When a Br atom (in BrHOSb; bonded to Sb) of the adsorbed product of the step O-SbBr2* + H2O → O-SbBr(OH)* + HBr (earlier: SbBr3 binds at O-H and loses Br as HBr) on α-cristobalite SiO2(101) surface with 4.9 single silanol groups per nm² (at a coverage of 0.61/nm²) is calculated with r2SCAN ΔSCF on r2SCAN+rVV10 geometries (remark: its lab check passed, but had no case like this; the product may have lower forms; less sure, as electrons probably drifted into a level that the hole pulls down), the Br 3d5/2 binding energy (referenced to the vacuum level of the adsorbate-free surface, calibrated to one measured line) is 75.71 eV.

We ran HSE06 on S at the site of a nitrogen dangling bond with three Ga neighbours, near the interface of Si3N4 grown on the polar faces of GaN (at a depth of 1.0 Å in GaN, measured from interface 2 between its N face (000-1) and Si3N4) (remark: one site in one model; a metastable level; the carrier is trapped on other atoms nearby; this method missed its lab check) and found that its ε(+1/0) − E_VBM, GaN is 0.86 eV.

We ran transition-state theory on HSE06-D3(BJ)//r2SCAN+rVV10 on the etch step (*NH)(*O)SiF2 + HCl(g) → (*O)SiClF2···*NH2 (HCl adding across the Si-N back bond; once the site has reacted with 1 HF) on amorphous Si2N2O with 1.7 NH2, 3.4 OH and 3.4 NH per nm² (at the Si that starts bonded to F at 1.58, F at 1.60, O at 1.62 and N at 1.68 Å, 1.18 nm² cell) (remark: r2SCAN+rVV10 missed its lab check on barriers; a higher saddle may lie on the way; a proton is already shared or passed in the adsorbed state; its edge-sharing tetrahedra may be unusually reactive; one patch of a glass that a learned potential made; one site of one small amorphous model; other bonds change too; the saddle covers only a later part of the step; the surface is metastable, as it has a lower form) and found that its log10 of the rate constant in s⁻¹ for passage from the adsorbed state through the TS at 25 °C is -1.4, its log10 of the rate constant in s⁻¹ for passage from the adsorbed state through the TS at 250 °C is 4.6 and its log10 of the rate constant in s⁻¹ for passage from the adsorbed state through the TS at 600 °C is 7.8.

We ran harmonic transition-state theory on RPBE//rev-vdW-DF2 on the reaction RuCl2(CO)3* → RuCl(CO)3* + Cl* on Ru/Si-terminated CsCl-type RuSi(110) precovered with 4.1 I per nm² (0.97 nm² cell) (remark: may be too fast, as any rise to the separated fragments isn't counted) and found that its log10(kf/s⁻¹) at 200 °C is 2.6, its log10(kf/s⁻¹) at 300 °C is 4.4 and its log10(kf/s⁻¹) at 400 °C is 5.7.

When (Mg, Ge) co-doped layered hexagonal AlN with 25% Mg and 25% Ge on the cation sites, layers held flat (fully relaxed, single Al24Mg12Ge12N48 SQS) is calculated with r2SCAN (remark: not checked against measurements), the a-axis lattice constant is 3.357 Å and the unit-cell parameter c is 4.278 Å.

We ran r2SCAN on C diffusion along the bcc Ta Σ3[1-10](111) STGB (remark: this method missed its lab check) and found that its Em of interstitial C along [1-10] is 2.33 eV and its Em of interstitial C along [11-2] is 2.33 eV.

When *CH3CCH3 → *CH3CCH2 + *H on NiAl(100) (Al-terminated) is calculated with harmonic transition-state theory on optB88-vdW//rev-vdW-DF2 (remark: the same calculation in rev-vdW-DF2 missed its lab check on barriers), the log10(kf/s⁻¹) at 200 °C is 4.4, the log10(kf/s⁻¹) at 300 °C is 5.9, the log10(kf/s⁻¹) at 400 °C is 7.0 and the log₁₀(k_−1/s⁻¹), reverse step, per site with θ = 1 for each reacting adsorbate, T = 300 °C is 1.6.

We ran r2SCAN on the nearest metal to an H on metal at an O vacancy holding two H (charge 0) in amorphous In-Ga-Zn oxide (In:Ga:Zn = 2:1:3) (remark: such values missed their lab check, which had only other elements; a learned potential made the glass) and found that its mean absolute nuclear quadrupole coupling constant C_Q of indium-115 across 7 sites where that atom is indium is 235 MHz, its smallest absolute ¹¹⁵In quadrupole coupling constant C_Q among 7 sites where the atom is In is 115 MHz, its maximum magnitude of the ¹¹⁵In quadrupolar coupling constant C_Q over 7 In sites is 459 MHz, its standard deviation (1σ) of the magnitude of the ¹¹⁵In quadrupolar coupling constant C_Q over 7 In sites is 114 MHz, its ¹¹⁵In quadrupole coupling constant magnitude C_Q averaged over the 3 sites where the ¹¹⁵In bonds to 4 O and 1 H is 319 MHz and its ¹¹⁵In quadrupole coupling constant magnitude C_Q averaged over the 4 sites where the ¹¹⁵In bonds to 5 O and 1 H is 173 MHz.